Simulation summary

r2SCAN gives Sb3TeS (space group P2/c) (2 + 2 superlattice) a formation energy of -0.07 eV/atom.
MACE-MPA-0 (machine-learned potential) predicts that SrCaPd4Al2 (space group Pmm2) (1 + 1 superlattice) has a formation energy of -0.76 eV/atom.
LDA gives NiGe₂ (space group Pnnm, orthorhombic) (remark: doubtful: it includes the strain energy of another functional's geometry) a formation energy of -0.20 eV/atom.
SOGGA predicts that Mg4La6GaSn (space group Cmmm) (2 + 2 superlattice) (remark: doubtful: it includes the strain energy of another functional's geometry) has a formation energy of -0.30 eV/atom.
PBEsol predicts that YSeS (space group Pmmm, orthorhombic) (1/1 SL) has a formation energy of -1.67 eV/atom.
r2SCAN+rVV10 predicts that CsSbS₂ (space group R3m, rhombohedral) (remark: doubtful: it includes the strain energy of another functional's geometry) has a formation energy of -0.82 eV/atom.
PBEsol gives La₂Pd₂Cu (space group Cmmm, orthorhombic) a formation energy of -0.54 eV/atom.
TM gives Fe3CoAl2In2 (space group P4mm) (2 + 2 superlattice) (remark: doubtful: it includes the strain energy of another functional's geometry) a formation energy of -0.07 eV/atom.
PET-OMat-S (machine-learned potential) gives Mn₂Co₄AlGe (space group P4/nmm, tetragonal) (2/2 SL) a formation energy of -0.33 eV/atom.
mBEEF predicts that NbMoWAl (space group P4/mmm, tetragonal) (2/2 SL) (remark: doubtful: it includes the strain energy of another functional's geometry) has a formation energy of -0.01 eV/atom.
HSE06 gives CdSbP (space group R3m) a formation energy of 0.18 eV/atom.
PBEsol predicts that CaPd₂GeSi (space group I4mm, tetragonal) has a formation energy of -0.80 eV/atom.